Calculations on the tetragonal Ag1 Al3 Y4 (110) surface [P4/mmm] (10.0 Å thick film) with DFT (r2SCAN) yield a mean nearest-neighbour distance of 3.050 Å, a slab thickness between the outermost nuclei of 8.073 Å and a smallest interatomic separation of 2.965 Å.
Calculations on tetragonal Au2 Ga1 Sb1 [I-42d] with DFT (PBEsol) yield a formation enthalpy of -0.03 eV per atom.
Calculations on Ni_Pd (next to 3 Ir and 9 Pd) in rhombohedral Ir2 Pd3 [R-3m] (site fraction 1/21) with SG4 yield an electronic density of states near the Fermi level (within about 0.4 eV) of 1.305 states/eV per atom.
With PBE0, we obtain for cubic Cd1 In1 La1 Mg1 [F-43m] a volume of 26.2 Å3/atom.
Calculations on Zn_W in monoclinic As2 W1 [C2/m] (site fraction 1/12) with hybrid DFT (HSE06) yield an electronic density of states near the Fermi level (within about 0.4 eV) of 0.292 states/eV per atom.
With HSEsol+SOC, we obtain for rock-salt BaTe a bulk modulus B of 33 GPa. As measured, it has a bulk modulus of 30.5 GPa (rock-salt).
Calculations on monoclinic O1 S1 Si2 Sr6 [C2/m] with MACE-MPA-0 (machine-learned potential) (remark: doubtful: the cell and its end members may not have kept one structure) yield an energy of mixing ΔE_mix (reference states: Sr₃SiO and Sr₃SiS, both in space group Imma) of 37.57 meV/atom.
With hybrid DFT (HSE06), we obtain for a (110) film of RuPtP (about 8 Å thick, with Au for the outermost Pt) a workfunction of 4.66 eV.